Crystal  System  Theory  Remark  Forward activation barrier from the adsorbed reactant [eV]
SiH2OC(CH3)(CHC(CH3)(O))* → acac* + SiH2* on Mo(321)  acac: acetylacetonate  rev-vdW-DF2  this method missed its lab check  0.61
CH3C(O)CHCHCHCH* dissociation to CH2C(O)CHCHCHCH* + H* at the (111) surface of rhodium  -  optB88-vdW//rev-vdW-DF2  the same calculation in rev-vdW-DF2 missed its lab check  0.60
CH2OH* dissociation to CHOH* + H* at the (10-15) surface of ruthenium  -  RPBE//rev-vdW-DF2  -  0.39